Computed values

- Pm2InTe [Fm-3m]: HSE (remark: 4f levels left out) theoretical electronic band gap 0.00 eV
- pyrochlore Bi2Sn2O7 [Fd-3m], (110) surface: r²SCAN+rVV10 (remark: the crystal distorts in a learned potential) electron affinity (semilocal DFT) 3.42 eV, ionization potential (semilocal DFT) 6.52 eV